Calculated properties

* Au3In4 [I-43d], neutral antisite Au on the In sublattice (AuIn), 28-atom cell, Au-rich: vdW-DF-C09 (remark: doubtful: it includes the strain energy of another functional's geometry) defect formation energy 0.2 eV
* Ba8Pd2Pt3 [C2/m], (1 1 0) facet, 7.6 Å film: r2SCAN+rVV10+SOC density of states within about 0.2 eV of the Fermi level 0.618 states/eV per atom
* CuOSSc [P4/nmm], (1 0 0) facet, 10.8 Å film: PBEsol (remark: doubtful: the cells may differ in a second way, such as a distortion that only some of them made, so their differences needn't come from the stated change) ionization potential 4.3 eV
* AuCuSi2Y2 [P-6m2]: PBEsol energy of formation -0.8 eV per atom